First-principles data

| formula | space group | theory | result |
|---|---|---|---|
| hexagonal Y4InN3 (yttrium indium nitride) | P63/mmc, #194 | r2SCAN | resistivity × MFP, worst axis 361 ×10⁻¹⁶ Ω m² |
| monoclinic MnNi8Al2 intermetallic | C2/m, #12 | r2SCAN | resistivity × MFP, worst axis 12.9 ×10⁻¹⁶ Ω m²; current spin polarization 73 % |
| tetragonal Hf2Pt9Ge (hafnium platinum germanide) | P4/mmm, #123 | r2SCAN | resistivity × MFP, worst axis 63.0 ×10⁻¹⁶ Ω m² |
| tetragonal TiNb2Zn intermetallic | P4mm, #99 | r2SCAN | resistivity × MFP, worst axis 23.0 ×10⁻¹⁶ Ω m² |
| orthorhombic TiGe (titanium germanide) | Pnma, #62 | r2SCAN | resistivity × MFP, worst axis 45.8 ×10⁻¹⁶ Ω m² |
| monoclinic NiPd3Se8 (nickel palladium selenide) | C2/m, #12 | r²SCAN+rVV10 | resistivity × MFP, worst axis 19.5 ×10⁻¹⁶ Ω m² |
| tetragonal La2Zn5Al3 intermetallic | P-4m2, #115 | r2SCAN | resistivity × MFP, worst axis 19.7 ×10⁻¹⁶ Ω m² |
| orthorhombic CuZn2Ga intermetallic | Pmmn, #59 | r2SCAN | resistivity × MFP, worst axis 13.6 ×10⁻¹⁶ Ω m² |